r2SCAN run on RhLi4SbO6 (C2, No. 5) finished: root-mean-square displacement of Li along one axis at 298 K = 0.131 angstrom, root-mean-square displacement of Rh along one axis at 298 K = 0.057 angstrom, root-mean-square displacement of Sb along one axis at 298 K = 0.059 angstrom, root-mean-square displacement of O along one axis at 298 K = 0.076 angstrom